When the reaction O-H* + O-SiI3* → (O)2SiI2* + HI (later ligand exchange; following O-H* + SiI4 → O-SiI3* + HI; the grafted Si is bonded to one O of the surface) on OH-covered a-SiO$_{2}$ with 4.1 OH nm⁻² (periodic surface cell, 1.45 nm²) is calculated with r²SCAN+rVV10 (remark: one patch of a glass that a learned potential made), the E$_{ZPE}$(TS) − E$_{ZPE}$(initial state) is -0.04 eV and the ZPE contribution to the reaction energy, taken to the separated products is -0.14 eV.